First-principles data

Formula; Space group; System; Method; Remark; Result
HfSiO4; I41/amd; B on Si's site next to interstitial H, charge +1, spin 1/2, about C1 symmetry, nucleus: Si with 4 O at 1.62 to 1.63 Å, 3.2 Å from the atom with the most spin; DD-PBE0 on HSE06 geometries; -; spin density integrated over the atom's Voronoi cell -0.001 electrons
reaction Ti(HN(CH3)2)(N(CH3)2)Cp(NH)* → Ti(N(CH3)2)Cp(NH)* + HN(CH3)2* on N/Ti-terminated TiN(100); -; -; harmonic transition-state theory on RPBE//rev-vdW-DF2; -; "log10 k_fwd (s⁻¹) at 200 °C 13.0; log10 k_fwd (s⁻¹) at 300 °C 13.1; log10 k_fwd (s⁻¹) at 400 °C 13.1; log10 of the site-normalized backward rate constant in s⁻¹ at unit coverages, 300 °C 0.4"
polar Pca2₁ phase of Hf0.5Zr0.5O2 with 3.12 cat.% Ge and 3.12 cat.% Ce; -; fully relaxed, single Hf15Zr15GeCeO64 SQS; r2SCAN+rVV10; -; "mean static dielectric constant at fixed strain 23.6; ε11^S (static, a = long axis) 20.2; κ along b (static, fixed strain) 25.3; static relative permittivity εr along the polar c-axis at constant strain 25.2"
diamond (C); -; substitutional scandium atom (Sc_C), charge -1, atom: C with 3 C at 1.48 Å and 1 Sc at 1.91 Å, 1.9 Å from the defect; HSE06 ΔSCF on r2SCAN geometries; "such values missed their lab check; one k-point can split like atoms by about 0.3 eV"; ΔEB(C 1s) relative to the perfect crystal -3.71 eV
non-crystalline In–Ga–Zn oxide with [In]:[Ga]:[Zn] = 2:1:3; -; "O atom (neighbours Ga at 1.95 Å (which has 5 O), Zn at 2.11 Å (3 O), In at 2.34 Å (5 O), In at 2.36 Å (6 O), In at 2.46 Å (5 O); 2.1 Å from the defect) at an O vacancy (charge 0; the missing O was bonded to 2 In and 1 Zn; nearest metals Zn at 1.3 Å, In at 2.1 Å, In at 2.2 Å, Ga at 2.9 Å and Ga at 3.0 Å)"; r2SCAN with a full core hole; "such values missed their lab check; a learned potential made the glass"; "O K-edge NEXAFS onset shift referenced to the same atom without the defect -0.29 eV; O K-edge XAS centroid shift vs. the same atom in the defect-free structure -0.28 eV"
deposition of HfSi(s) from HfBr4(g) and 3 SiH3CH3(g), releasing 2 SiBr2(g), 3 H2(g) and 3 CH4(g); -; -; rev-vdW-DF2; this method missed its lab check, putting depositions too far uphill; "reaction energy from total electronic energies 2.52 eV; Gibbs free energy of reaction at 200 °C and 1 bar partial pressure of each gas 0.29 eV; Gibbs free energy of reaction at 300 °C and 1 bar partial pressure of each gas -0.17 eV; Gibbs free energy of reaction at 400 °C and 1 bar partial pressure of each gas -0.62 eV"
SiH3SiHSiH3 adsorbate on delta-Ni2Si(100) indexed with b < a < c, Ni termination, precovered with CH2CHCH2 at 2.9 nm⁻²; -; periodic surface cell of 1.05 square nanometres; rev-vdW-DF2; "this method missed its lab check on clean surfaces; the layer rearranges into a higher form than its reference, and a lower one may exist; an adsorbate has partly split; an adsorbed state may be short-lived; a bond is so stretched that an adsorbate may be little more than its pieces"; adsorption energy difference from the bare surface (positive if weaker) 2.06 eV
polar o-phase (Pca21) ZrO2 (101) film with 5 layers of metal ions and vacuum on both sides; -; without surface passivation, polar axis along [001]; HSE06 on r2SCAN+rVV10 geometries; not checked against measurements; E(parent bulk) − E(monoclinic P21/c bulk) 62.7 meV per cation
V_O defect in the interface region of GeO2 on Ge(001); -; 2.1 Å into the amorphous GeO2 from interface 1, total charge +1, reaction: Ge-H-Ge → Ge-Ge + H on a nearby anion; HISS; "one path at one site in one model; the products have a lower arrangement; not checked against measurements"; "Ea,rev 2.65 eV; energy difference between final and initial states, E_f − Ei -1.07 eV"
uncovered (111) face of aluminum; -; O atom (bonded to 3 Al of the surface) of reacted Mo(CO)6 (split into C6MoO5 (on Al) and O (on Al)), adsorption density 0.91 nm⁻²; PBEsol ΔSCF on r2SCAN+rVV10 geometries; "not checked against measurements; other products may be lower"; O 1s XPS chemical shift (work function of the adsorbate-free surface added) from O bound to C in gas-phase molybdenum hexacarbonyl -4.68 eV
NiCl* on NiSi2(111) (Si-terminated) with 6.1 I per nm² pre-adsorbed; -; periodic surface cell of 1.15 square nanometres; RPBE//rev-vdW-DF2; "the same calculation in rev-vdW-DF2 missed its lab check on clean surfaces; an adsorbed state may be short-lived"; "formation energy relative to Ni(s), HCl(g) and H2(g) -0.32 eV; adsorption energy difference from the bare surface (positive if weaker) 0.83 eV"
monoclinic HfO2; P21/c; pair made of oxygen-site sulfur and hafnium-site titanium (S_O–Ti_Hf), charge -2, spin 1, on the O site with 3 Hf at a mean 2.08 Å, about C1 symmetry, nucleus: Hf with 6 O at 2.05 to 2.32 Å and 1 S at 2.36 Å, 4.42 Å from the atom with the most spin; r2SCAN on HSE06 geometries; -; spin density integrated over the atom's Voronoi cell 0.021 electrons
amorphous InGaO_x (In/Ga = 1/2); -; "Ga atom (bonded to 5 O; 3.84 Å from the defect) at an O vacancy holding one H (charge +1; as H on metal; the missing O was bonded to 1 In and 3 Ga; nearest metals Ga at 1.9 Å, Ga at 1.9 Å, Ga at 2.2 Å, In at 2.3 Å and Ga at 3.4 Å)"; HSE06 on r2SCAN geometries; "such values missed their lab check; a learned potential made the glass; the sign means little, as η is near 1"; ⁷¹Ga quadrupolar coupling constant C_Q 17.4 MHz
EtSH adsorbed on zinc-blende ZnS(110), with one H2S for each top Zn, a third of them split into SH and H; -; associative (non-dissociative) adsorption at 0.82 nm⁻²; rev-vdW-DF2//r2SCAN+rVV10; "not checked against measurements; at best metastable, as a reacted form is lower in r2SCAN+rVV10"; Ead (negative values indicate attraction to the surface) -0.36 eV
hydrogenated amorphous silicon, with 10% H (modelled as H12Si108); -; reaction Si-Si + H2S → Si-SH + H-Si of one molecule with one Si-Si bond, at one 2.35 Å bond picked for a low transition state, with the attacked Si bonded to 4 Si, and the leaving Si to 4 Si at angles of 99°, 104° and 119° to the bond; rev-vdW-DF2 on r2SCAN+rVV10 geometries; "not checked against measurements; a learned potential made the glass; some cells of the glass have a lower form"; energy of the pre-reaction complex relative to the gas-phase molecule and the bare glass -0.40 eV
bare rutile GeO2(110); -; ordered monolayer of the thiol C6H6S (R-SH → RS* + H*, R = phenyl, H* on a surface anion); BEEF-vdW on rev-vdW-DF2 geometries; "not checked against measurements; sensitive to the slab's thickness; a small difference, which magnifies errors; at one density or more, not every molecule is bonded to the surface; at one density or more, protons moved, so the layer isn't quite the equation's product"; reaction energy ΔEr per molecule inserted into the monolayer (from 3.74 to 4.20 molecules/nm², negative if downhill) -2.7 eV
cubic In2O3; -; pair made of oxygen-site nitrogen and indium-site zinc (N_O–Zn_In), charge +4, C1 symmetry, local vibrational mode: the 4th highest of 4 found about its light atoms, in a phonon gap; r2SCAN meta-GGA; "its lab check passed, but had no case like this; the defect has a further local mode, which wasn't calculated"; "harmonic wavenumber 278 cm⁻¹; harmonic vibrational frequency with the defect's ¹⁴N replaced by ¹⁵N 277 cm⁻¹"
quartz (SiO2); P3221; pair made of silicon-site magnesium and oxygen-site sulfur (Mg_Si–S_O), most stable geometry for each charge state; r2SCAN meta-GGA; not checked against measurements; "V_rel (q = -1, EF = VBM) 25.7 Å^3; relaxation volume for q = -1, EF at the CBM 10.8 Å^3"
4H-SiC; P63mc; pair made of silicon-site magnesium and silicon-site phosphorus (Mg_Si–P_Si), 4H polytype, charge +1, spin 1, on the quasi-cubic site of Si and the quasi-cubic site of Si, about C1 symmetry, nucleus: Si with 4 C at 1.85 to 1.88 Å, 1.85 Å from the atom with the most spin; r2SCAN on HSE06 geometries; -; spin density integrated over the atom's Voronoi cell 0.000 electrons
ZrSiO4; I41/amd; F on O's site next to La on Zr's site, charge -1, spin 1/2, about Cs symmetry, nucleus: F with 1 Si at 1.65 Å, 1 Zr at 2.38 Å and 1 La at 2.54 Å, part of the defect, 2.38 Å from the atom with the most spin; r2SCAN on HSE06 geometries; this charge is never the stable one; spin density integrated over the atom's Voronoi cell 0.031 electrons
heavily sulfur-doped BP (F-43m, 1.3×10²¹ dopant atoms/cm³ on 3.12% of the phosphorus sites); -; periodic dopants in charge state q = 0, undoped lattice parameters from r2SCAN, w/o SOC; LAK on r2SCAN geometries; not checked against measurements; "Fermi-surface band velocity as a fraction of the undoped band's, corrected for folding by the dopant superlattice 0.95; spectral weight of the band crossing EF after unfolding 89 %; S-projected weight of the band at EF 5.7 %; contribution of the replaced host atom to the band at the Fermi surface before doping 2.0 %"
Fe_5 on Si(111):CH3, one CH3 per outermost Si atom; -; non-reacted adsorption configuration; r2SCAN+rVV10; "this method missed its lab check; may include a change of the surface itself; an atom lies within the surface; the lowest form lies wholly beneath the top layer; the two forms lie at unlike depths, so it's no preference of shape; the flat form isn't level"; energy of the heaped or upright form relative to the flat-lying form 4.90 eV
Te-substituted diamond (Fd-3m, Te/(Te+C) = 1.56%, Te content 2.8×10²¹ cm⁻³); -; ordered neutral dopants, r2SCAN lattice parameters of the pristine host, site symmetry 3m, spin-orbit coupling neglected; HSE06 on r2SCAN geometries; "not checked against measurements; another form is close in energy, and other methods may prefer it"; "calculated mean energy of the Te p in-gap level relative to the valence band maximum 4.09 eV; calculated Te p in-gap band minimum above the valence-band edge 3.87 eV; calculated maximum energy of the Te p level in the gap above the VBM 4.25 eV; electron filling of the tellurium p level in the bandgap 100 %; Te share of the in-gap Te p level 37 %"
wurtzite GaN; -; antisite nitrogen on the gallium sublattice (N_Ga), Q = -2, S = 1, ~C1; r2SCAN on HSE06 geometries; "the state is in doubt; the ground state is unsure"; "combined contribution of all gallium atoms to the net spin magnetisation 0.18 electrons; combined contribution of all nitrogen atoms to the net spin magnetisation 1.82 electrons"